Task: estimate the r2SCAN+rVV10 result for LaOI (space group P4/nmm).
Answer: density 5.94 g cm⁻³ and cohesive energy per atom 5.95 eV per atom

Q: What does r2SCAN+rVV10 give for ordered ZrSe0.5S1.5 (space group P-3m1)?
A: The density is 4.19 g cm⁻³, the energy above the lowest-energy combination of other phases is 2 meV per atom and the cohesive energy per atom is 5.72 eV per atom.

Q: What does r²SCAN give for Pa8Ni6Sn (space group R-3)?
A: The density is 13.13 g cm⁻³, the energy above the lowest-energy combination of other phases is 45 meV per atom, the cohesive energy per atom is 5.76 eV per atom and the N(EF) is 1.24 per eV per atom.

Q: What does PBE give for RhBi2 (space group P21/c)?
A: The density is 11.36 g cm⁻³, the energy above the lowest-energy combination of other phases is -38 meV per atom, the cohesive energy per atom is 3.78 eV per atom and the N(EF) is 0.233 per eV per atom.
As measured, it has a density of 11.94 g/cm³ (α, X-ray).

Task: estimate the r2SCAN+rVV10 result for Hg4AsCl4 (space group C2/m).
Answer: density 7.26 g cm⁻³, energy above the lowest-energy combination of other phases 9 meV per atom and cohesive energy per atom 1.91 eV per atom

Task: estimate the r²SCAN result for Na3MgNbO5 (space group P-1).
Answer: density 3.90 g cm⁻³ and energy above the lowest-energy combination of other phases 35 meV per atom

Task: estimate the r2SCAN+rVV10 result for Cu(OH)F (space group Pc).
Answer: density 4.63 g cm⁻³ and cohesive energy per atom 3.86 eV per atom

Q: What does r2SCAN+rVV10 give for Mg2ZnBeTe4 (space group I-4)?
A: The density is 4.53 g cm⁻³, the energy above the lowest-energy combination of other phases is 28 meV per atom and the cohesive energy per atom is 3.14 eV per atom.

Task: estimate the r2SCAN+rVV10 result for Eu3Bi2Te2S4 (space group R-3m).
Answer: density 6.71 g cm⁻³, energy above the lowest-energy combination of other phases 19 meV per atom, cohesive energy per atom 4.19 eV per atom and N(EF) 0.15 per eV per atom

Task: estimate the PBE result for TlAg3Te2 (space group Pm).
Answer: density 7.15 g cm⁻³ and cohesive energy per atom 2.51 eV per atom

Q: What does r2SCAN+D4 give for NH4HPCl3 (space group P-1)?
A: The density is 1.69 g cm⁻³ and the energy above the lowest-energy combination of other phases is 36 meV per atom.

Q: What does r2SCAN+U+rVV10 give for K3CoO3I (space group P63/m)?
A: The density is 3.21 g cm⁻³ and the energy above the lowest-energy combination of other phases is 39 meV per atom.

Task: estimate the r²SCAN result for NaBa2ZrN3 (space group P4/nmm) (ISPIN = 1).
Answer: density 5.40 g cm⁻³ and cohesive energy per atom 4.52 eV per atom

Q: What does r²SCAN give for CuSn3S6 (space group P-3m1)?
A: The density is 4.44 g cm⁻³, the energy above the lowest-energy combination of other phases is 58 meV per atom, the cohesive energy per atom is 3.56 eV per atom and the N(EF) is 0.12 per eV per atom.

Task: estimate the r2SCAN+U result for NiMo2O6 (space group P42/mnm).
Answer: density 5.97 g cm⁻³

Q: What does r²SCAN give for KTl2BSe3 (space group P21/m)?
A: The density is 5.74 g cm⁻³, the energy above the lowest-energy combination of other phases is 6 meV per atom and the cohesive energy per atom is 3.32 eV per atom.